First-principles data

- bare W(110), reaction Hf(OiPr)4 → Hf(OiPr)3* + OiPr* (Hf(OiPr)4 = tetraisopropoxohafnium) at a full inhibitor layer of aniline (bound by aniline → C6H6N* + ½ H2; 2.7 per nm²), less one molecule per cell,, 1.48 nm² cell: r²SCAN+rVV10 (remark: not checked against measurements; a lower path may exist; an unconfirmed saddle) transition-state energy referenced to the reactants at infinite separation -1.35 eV, surface reaction barrier starting from the adsorbed state 0.13 eV, E_TS(inhibited) − E_TS(uninhibited), each at its best site 2.13 eV
- clean (100)-oriented TiN surface, reaction [C6H5O3P]H* + Ru(EtCp)2 → [C6H5O3P]Ru(EtCp)* + EtCpH (Ru(EtCp)2 = bis(ethylcyclopentadienyl)ruthenium) at a full inhibitor layer of phenylphosphonic acid (bound by PhPO3H2 → PC6H6O3* + ½ H2; 4.5 per nm²), cell footprint 1.78 nm², gas pressure set to 10 Pa: transition-state theory on rev-vdW-DF2//r²SCAN+rVV10 (remark: not checked against measurements; from a constrained structure, not a true saddle; its electronic state is in doubt; with estimated vibrations) log k (base 10, k in s⁻¹) for the surface reaction from the adsorbed state at 250 °C -55.2
- non-crystalline HfO₂ with 6.7 surface OH groups per square nanometer, reaction O-H* + InMe3 → O-InMe2* + CH4 (InMe3 = trimethylindium) at a full inhibitor layer of butanethiol (bound by BuSH + OH* → C4H9S* + H2O; 3.3 per nm²), supercell area of 1.19 nm²: ωB97M-V//r²SCAN+rVV10 (remark: not checked against measurements; one patch of a glass that a learned potential made) transition-state energy referenced to the reactants at infinite separation -0.08 eV, surface reaction barrier starting from the adsorbed state 0.87 eV, E_TS(inhibited) − E_TS(uninhibited), each at its best site 0.51 eV, energy of the adsorbed products relative to the separated reactants -2.21 eV, energy of the separated products relative to the separated reactants -2.05 eV
- non-crystalline SiO₂ with 4.1 surface OH groups per square nanometer, isopropoxodimethylaluminium adsorbed on a full inhibitor layer of bis(dimethylamino)dimethylsilane (bound by SiMe2(NMe2)2 + H* → SiC4H12N* + C2H7N; 2.1 per nm²), supercell area of 1.45 nm²: transition-state theory on r²SCAN+rVV10 (remark: not checked against measurements; one patch of a glass that a learned potential made; the slab has a lower form; with estimated vibrations) log10 of the prefactor of molecular desorption in s⁻¹ at 250 °C 21.0
- Ru(0001), with a full layer of H in fcc hollows, reaction Hf(NMe2)4 → Hf(NMe2)3* + NMe2* (Hf(NMe2)4 = tetrakis(dimethylamido)hafnium), 1.01 nm² cell, gas at 10 Pa: transition-state theory on optB88-vdW//r²SCAN+rVV10 (remark: r2SCAN+rVV10 missed its lab check on sticking probabilities; another reaction may be faster; from a constrained structure, not a true saddle; with estimated vibrations) log k (base 10, k in s⁻¹) for the surface reaction from the adsorbed state at 250 °C 6.8